First-principles data

| formula | case | functional | remark | result |
|---|---|---|---|---|
| bare Ge(100) in the p(2×2) buckled-dimer reconstruction | As atom (in AsH2; bonded to 2 H, and to Ge of the surface) of reacted AsH3 (split into AsH2 (on Ge) and H (on Ge)), 0.78 nm⁻² coverage | PBEsol ΔSCF on r2SCAN+rVV10 geometries | its lab check passed, but had no case like this; its calibration, in a metal, may not carry over; other products may be lower | As 3d5/2 XPS peak position on a binding-energy scale zeroed at the adsorbate-free surface's vacuum level and calibrated with one measured line 46.05 eV |
| β-Si3N4(0001) precovered with 6.0 F nm⁻² and 6.0 NH nm⁻², with a further 0.7 HF nm⁻² adsorbed | cell area 1.50 nm² | HSE06//r2SCAN+rVV10 | - | vacuum-level shift ΔE_vac from the unmodified surface, with the slab-interior potential as reference 0.10 eV |